formula	symmetry	functional	surface formation energy [J m-2]
tetragonal Cd$_{6}$I$_{3}$InSb$_{4}$(001) surface	I$\bar{4}$m2	r²SCAN+rVV10	0.31
orthorhombic Fe$_{3}$Pt(012) surface	Immm	r2SCAN	2.25